According to optB88-vdW//rev-vdW-DF2, the reaction MoCl5(g) + 5/2 chd(g) → Mo(s) + 5/2 C6H6(g) + 5 HCl(g) (chd: 1,3-cyclohexadiene) (remark: this method missed its lab check, putting depositions too far uphill) has an electronic reaction energy of 0.46 eV, a reaction free energy with each gas at 1 bar (200 °C) of -2.38 eV, a reaction free energy with each gas at 1 bar (300 °C) of -2.88 eV and a reaction free energy with each gas at 1 bar (400 °C) of -3.37 eV.
At the optB88-vdW//rev-vdW-DF2 level, the reaction RuOF4(g) + 1/2 chd(g) → Ru(s) + 1/3 C6H6(g) + CF2O(g) + 2 HF(g) (chd: 1,3-cyclohexadiene) (remark: this method missed its lab check, putting depositions too far uphill) shows an electronic reaction energy of -2.84 eV, a reaction free energy with each gas at 1 bar (200 °C) of -4.09 eV, a reaction free energy with each gas at 1 bar (300 °C) of -4.33 eV and a reaction free energy with each gas at 1 bar (400 °C) of -4.58 eV.